Simulation summary

At the SevenNet-l3i5 (machine-learned potential) level, monoclinic Ti4CuAgAl6 (#12) shows a formation energy of -0.37 eV/atom. According to SOGGA11, tetragonal Co2Ni4In2BC (#139) has a formation energy of -0.17 eV/atom. At the DFT-LDA level, tetragonal Sc4AuAg3 (#123) shows a formation energy of -0.48 eV/atom. At the rev-vdW-DF2 level, RhNi2AgAl4 (P4/mmm) shows a formation energy of -0.55 eV/atom.